First-principles data

* H interstitial near Si3N4 on both polar faces of GaN, Ga-face (0001) GaN against a-Si3N4, interface 1, 1.0 Å into the amorphous side, neighbours 1 N (charge +1) or 1 Si (charge -1): TASK (remark: one site in one model; shallow levels aren't counted; the defect moves or rebonds away from this site) stable charge with the Fermi level at the VBM of GaN 1 e, stable charge with the Fermi level at the CBM of GaN -1 e